Si(100)-(2×1) with two H per dimer, one on each dimer atom, full inhibitor layer of aniline (bound by aniline → C6H6N* + H*, opening a bond of the surface), supercell area 1.18 nm², surface density 3.4 molecules per nm² by r2SCAN+rVV10 (remark: this layer may not form) → mean N–Si bond distance between adsorbate and surface 1.75 Å, mean Bader charge of the largest adsorbed fragment of a molecule -0.78 e, difference in cell dipole moment, inhibited minus uninhibited surface (positive if its positive end points outward) 0.09 e Å